DFT results

According to r2SCAN with spin-orbit coupling, monoclinic HfRb₃SbS₂ (Cm) has a uniaxial spin fraction at the CB edge (r2SCAN) of 99 % and a valence-band-edge valley splitting calculated with r²SCAN of 0.000 meV.
According to r2SCAN with spin-orbit coupling, trigonal Zn₄PbTe₅ (P3m1) has a uniaxial spin fraction at the CB edge (r2SCAN) of 50 %, a CBM spin splitting (r2SCAN) of 3 meV, a fraction of the valence-band-edge spin texture along a single axis (r2SCAN) of 50 %, a valence-band-edge spin splitting calculated with r²SCAN of 97 meV and a linear-in-k spin-splitting parameter of the conduction band edge from r²SCAN of 0.29 eV Å.
According to r2SCAN with spin-orbit coupling, rhombohedral BiSnRb₃H₂ (R3m) has a uniaxial spin fraction at the CB edge (r2SCAN) of 50 %, a CBM spin splitting (r2SCAN) of 20 meV, a valence-band-edge spin splitting calculated with r²SCAN of 0.000 meV, a r2SCAN Rashba coefficient αR at the CBM of 1.41 eV Å and a Rashba parameter at the VBM (r2SCAN) of 0.01 eV Å.
According to r2SCAN with spin-orbit coupling, rhombohedral HgBiF₃ (R3m) has a uniaxial spin fraction at the CB edge (r2SCAN) of 50 %, a CBM spin splitting (r2SCAN) of 622 meV, a valence-band-edge spin splitting calculated with r²SCAN of 1 meV, a r2SCAN Rashba coefficient αR at the CBM of 2.28 eV Å and a Rashba parameter at the VBM (r2SCAN) of 0.04 eV Å.